crystal	system	functional	remark	result
a-InGaZnO4 obtained at a quenching rate of 3 K ps⁻¹	Zn atom (neighbours O at 1.92, 2.10 and 2.11 Å; H at 1.58 Å; nearest metal Ga at 2.94 Å; 1.58 Å from the defect) at an O vacancy holding one H (charge -1; as H on metal; the missing O was bonded to 1 Ga and 3 Zn; nearest metals Zn at 2.0 Å, Ga at 2.0 Å, In at 2.1 Å, Zn at 2.8 Å and Ga at 2.9 Å)	LAK on r2SCAN geometries	such values missed their lab check; a learned potential made the glass; metals trap two of the electrons, and in HSE06 such forms are almost never as stable as charge +1	⁶⁷Zn NQCC (C_Q) -38.3 MHz; electric field gradient asymmetry parameter 0.88
a-InZnO (In:Zn = 1:2)	Zn atom (bonded to 4 O; 3.35 Å from the defect) at an O vacancy (charge +2; the missing O was bonded to 2 In and 2 Zn; nearest metals In at 2.2 Å, Zn at 2.3 Å, Zn at 2.4 Å, In at 2.6 Å and Zn at 3.4 Å)	r2SCAN	such values missed their lab check; a learned potential made the glass; includes a lasting rearrangement of the glass	⁶⁷Zn NQCC (C_Q) 23.5 MHz; electric field gradient asymmetry parameter 0.50
amorphous In-Ga-Zn oxide (In:Ga:Zn = 1:1:2)	Zn atom (bonded to 4 O; 3.23 Å from the defect) at an O vacancy (charge 0; the missing O was bonded to 1 In, 1 Ga and 1 Zn; nearest metals Ga at 1.4 Å, In at 1.8 Å, Zn at 2.4 Å, Zn at 3.2 Å and Zn at 3.3 Å)	LAK on r2SCAN geometries	such values missed their lab check; a learned potential made the glass; the sign means little, as η is near 1	⁶⁷Zn NQCC (C_Q) 31.0 MHz
a-In–Ga–Zn–O with cation ratio In:Ga:Zn = 3:1:2	Zn atom (neighbours O at 1.97, 2.02, 2.12 and 2.17 Å; H at 1.71 Å; nearest metal Ga at 2.74 Å; 1.71 Å from the defect) at interstitial H (charge -1; as H on metal; nearest metals Zn at 1.7 Å, Ga at 1.8 Å, In at 2.6 Å, Ga at 3.2 Å and Zn at 3.2 Å)	LAK on r2SCAN geometries	such values missed their lab check; a learned potential made the glass; usually not the lowest form at this charge	⁶⁷Zn NQCC (C_Q) -11.0 MHz; electric field gradient asymmetry parameter 0.53